Calculated properties

PBEsol gives Na2CdGeSeS3 [Cm] a mean distance from Se to its 2 nearest neighbours of 2.536 Å and a mean distance from S to its 2 nearest neighbours of 2.403 Å.